With PET-OMAD-S (machine-learned potential), we obtain for cubic ordered NaCaAs0.75P0.25 in P-43m a G_Hill of 20.76 GPa, a VRH-averaged elastic modulus E of 51.90 GPa, a maximum zone-centre vibrational frequency of the computational cell of 235.3 cm^-1, an alloy formation enthalpy from the F-43m parent compounds NaCaP and NaCaAs of 1.003 meV atom⁻¹, a VRH Poisson's ratio of 0.250 and a polycrystalline longitudinal elastic wave velocity vl of 4.861 km s⁻¹. With PET-OMat-S+D3(BJ) (machine-learned potential), we obtain for hexagonal Ca6SeS5 in P-62m a G_Hill of 37.81 GPa, a VRH-averaged elastic modulus E of 93.07 GPa, a C11 of 101.4 GPa, a C12 of 40.00 GPa, a C13 of 24.88 GPa and a C33 of 137.2 GPa. Calculations on monoclinic AuBiO2 in C2/m with MACE-MPA-0 (machine-learned potential) yield a G_Hill of 15.81 GPa, a VRH-averaged elastic modulus E of 43.52 GPa, a VRH Poisson's ratio of 0.376, a polycrystalline longitudinal elastic wave velocity vl of 2.850 km s⁻¹, a transverse wave speed cT in a polycrystalline solid of 1.270 km s⁻¹ and a Debye temperature from elastic constants of 161.2 K. With MACE-MPA-0 (machine-learned potential), we obtain for monoclinic InBY4Sb6 in Cm a G_Hill of 8.09 GPa, a VRH-averaged elastic modulus E of 22.78 GPa, a VRH Poisson's ratio of 0.409, a polycrystalline longitudinal elastic wave velocity vl of 3.213 km s⁻¹, a transverse wave speed cT in a polycrystalline solid of 1.263 km s⁻¹ and a Debye temperature from elastic constants of 132.8 K. Calculations on rhombohedral ordered Hg0.25Cd0.75S0.75Se0.25 in R3m with BEEF-vdW yield a G_Hill of 14.53 GPa, a VRH-averaged elastic modulus E of 39.44 GPa, a C11 of 70.37 GPa, a C12 of 36.23 GPa and a C13 of 31.77 GPa. With PET-OMAD-S (machine-learned potential), we obtain for orthorhombic Cu2SiSe3 in Imm2 a G_Hill of 27.51 GPa, a VRH-averaged elastic modulus E of 73.34 GPa, a VRH Poisson's ratio of 0.333, a polycrystalline longitudinal elastic wave velocity vl of 4.532 km s⁻¹, a transverse wave speed cT in a polycrystalline solid of 2.269 km s⁻¹ and a Debye temperature from elastic constants of 277.7 K. Calculations on rhombohedral In7P4As2Sb in R3m with PBEsol yield a G_Hill of 26.92 GPa, a VRH-averaged elastic modulus E of 70.00 GPa, a C11 of 99.24 GPa, a C12 of 41.38 GPa, a C13 of 34.00 GPa and a C33 of 108.7 GPa. Calculations on monoclinic ordered CdS0.25Se0.5Te0.25 in Cm with Stillinger-Weber (force field) yield a G_Hill of 29.21 GPa, a VRH-averaged elastic modulus E of 73.75 GPa, a maximum zone-centre vibrational frequency of the computational cell of 356.1 cm^-1, a VRH Poisson's ratio of 0.263, a polycrystalline longitudinal elastic wave velocity vl of 4.021 km s⁻¹ and a transverse wave speed cT in a polycrystalline solid of 2.282 km s⁻¹. Calculations on tetragonal Ti4NiZn in P4/mmm with PET-OMat-S (machine-learned potential) yield a G_Hill of 48.85 GPa, a VRH-averaged elastic modulus E of 128.6 GPa, a C11 of 181.8 GPa, a C12 of 72.12 GPa, a C13 of 104.5 GPa and a C33 of 130.7 GPa. With MACE-MPA-0 (machine-learned potential), we obtain for rhombohedral CoPt2Al4 in R-3m a G_Hill of 70.19 GPa, a VRH-averaged elastic modulus E of 183.5 GPa, a C11 of 263.5 GPa, a C12 of 117.9 GPa, a C13 of 101.8 GPa and a C33 of 257.5 GPa. Calculations on Rb2Pb2STe2 in C2/m with MACE-MPA-0 (machine-learned potential) yield a G_Hill of 3.65 GPa, a VRH-averaged elastic modulus E of 9.97 GPa, a maximum zone-centre vibrational frequency of the computational cell of 168.3 cm^-1, a VRH Poisson's ratio of 0.364, a polycrystalline longitudinal elastic wave velocity vl of 1.891 km s⁻¹ and a transverse wave speed cT in a polycrystalline solid of 0.875 km s⁻¹. Calculations on HfSnTe4 in I-4 with PET-OMAD-S (machine-learned potential) yield a G_Hill of 7.06 GPa, a VRH-averaged elastic modulus E of 17.53 GPa, a C11 of 15.37 GPa, a C12 of 5.42 GPa, a C13 of 12.46 GPa and a C33 of 22.70 GPa.